DFT results

We ran r²SCAN on Hf4SbAsP2 (space group P-6m2) and found that its calculated E_gap is 0.0 eV. We ran GGA-PBEsol on Nb substituting for Sc in ScAg2Sb (space group P4/mmm) (1 in 8) and found that its N(E) within ~0.4 eV of E_F is 0.363 states/eV per atom. We ran r2SCAN+D3(BJ) on the (001) surface of NbPt2Pd6 (space group C2/m) (thickness t = 11.8 Å) and found that its surface energy per unit area is 2.1 J m⁻². We ran HSE on the (100) surface of MgCdZn2O4 (space group I-4m2) (11.1 Å film) and found that its surface energy per unit area is 0.6 J m⁻². When a neutral Sn-on-Ir antisite (site 2 of 3) in Ca2Ir4Ga3Sn (space group P-4m2) (30-atom cell, from the pure elements) is calculated with r²SCAN, the defect formation energy is 1.3 eV. When the (11-20) surface of MgZr2N (space group R3m) (thickness t = 6.5 Å) is calculated with r²SCAN, the average nearest-neighbour interatomic distance is 2.342 Å, the slab thickness between the outermost nuclei is 4.935 Å and the minimum interatomic distance is 2.058 Å. We ran r²SCAN on La2Sb (space group I4/mmm) and found that its N(E) within ~0.2 eV of E_F is 1.250 states/eV per atom. When a neutral Co-site vacancy in cobalt indate (space group Fd-3m) (28-atom simulation cell) is calculated with HSE (remark: doubtful), the calculated largest gap near E_F is 1.776 eV. We ran HSE on the (001) surface of cotunnite-type MnF2 (space group Pnma) (10.3 Å film) (remark: not the ground state; doubtful: the cells may differ in a second way, such as a distortion that only some of them made, so their differences needn't come from the stated change) and found that its EA is 3.1 eV. When a neutral As-site vacancy (site 1 of 4) in In3PAs2 (space group P3m1) (48-site supercell, all Δμ = 0 relative to the elemental phases) is calculated with SevenNet-0+D3(BJ) (machine-learned potential), the defect formation energy is 1.4 eV. When WPt5 (space group Cmmm) is calculated with GGA-PBEsol, the incompressibility is 293 GPa. We ran r2SCAN+rVV10 on the (010) surface of PtGeTe (space group Pca21) (18.9 Å film) and found that its ionization potential (IP) is 5.1 eV. We ran GW (G₀W₀@PBEsol) on the (11-20) surface of MgCdSeTe (space group R3m) (thickness t = 4.4 Å) and found that its calculated E_gap is 4.4 eV. When the (100) surface of SrFeCoSi2 (space group I-4m2) (thickness t = 5.9 Å) is calculated with HSE, the N(E) within ~0.2 eV of E_F is 0.140 states/eV per atom, the spin polarization near the Fermi level is 90.96 % and the maximum spin magnetic moment on a single atom is 2.657 μB. We ran r2SCAN+D3(BJ) on neutral interstitial S in NbWMoS6 (space group P3m1) (36-atom simulation cell) and found that its displacement d_max of the most displaced host atom is 0.560 Å. When the (010) surface of ScZr5Rh6 (space group Cmmm) (thickness t = 6.9 Å) is calculated with HSEsol, the calculated E_gap is 0.0 eV.